Computed values

With BEEF-vdW, we obtain for In₄Au₈Bi₃Sb (Fmm2, #42) a formation energy of -0.10 eV atom⁻¹.
Calculations on AgCu₉ (C2/m, #12) with DFT (PBEsol) yield a calculated Eg of 0.00 eV.
With MS-B86bl, we obtain for the (112̄0) SrBeAsH surface (P3m1, #156) (film thickness 5.9 Å) an ionisation energy of 3.97 eV.
With DFT-LDA, we obtain for a sheet of Sb4SSeTe4 (remark: doubtful) an ionisation energy of 5.11 eV.
Calculations on Cs3Au2Br (P4/mmm) with DFT (PBEsol) yield a formation energy of -0.75 eV atom⁻¹.
Calculations on a neutral Co-on-Zr antisite in Zr₄Co₇Ge₆ (Im3̄m, #229) (34-atom simulation cell) with r2SCAN meta-GGA yield a D(E) averaged from about 0.4 eV below to about 0.4 eV above EF of 0.511 states/eV per atom, a spin polarisation of the electronic states near the Fermi level of 8.58 % and a maximum atom-resolved spin moment of 1.807 Bohr magnetons.
With HSE06 hybrid DFT, we obtain for a neutral Sn monovacancy in La₅SnGe₂ (Fmmm, #69) (32-atom cell, chemical potentials of the pure elements) (remark: doubtful: it includes the strain energy of another functional's geometry) a defect formation enthalpy ΔHf of 3.58 eV.
With r2SCAN meta-GGA, we obtain for a neutral Ga monovacancy (site 6 of 6) in Ga₆AlPAs₆ (R3m, #160) (42-atom simulation cell) an average nearest-neighbor outward relaxation at the defect site of -0.226 angstrom and a greatest distance moved by any host atom of 0.231 angstrom.
With r2SCAN+SOC, we obtain for the (1 0 0) MgIrP surface (Pnma, #62) (film thickness 6.4 Å) a D(E) averaged from about 0.2 eV below to about 0.2 eV above EF of 0.390 states/eV per atom.
With r2SCAN meta-GGA, we obtain for a neutral Hf monovacancy (8-fold site) in Hf₅Si₄ (P3̄1m, #162) (supercell of 54 atoms, under silicon-rich conditions) a defect formation enthalpy ΔHf of 1.50 eV.
Calculations on the neutral Tl self-interstitial in TlMnAlF₆ (P312, #149) (27-atom simulation cell) with r2SCAN meta-GGA (remark: doubtful) yield a total spin moment per cell of 14 Bohr magnetons.
With MACE-MPA-0 (machine-learned potential), we obtain for a neutral Ga-on-C antisite (site 2 of 2) in Ti5Ga2C3 (R-3m) (40-atom cell, from the pure elements) a defect formation enthalpy ΔHf of 4.49 eV.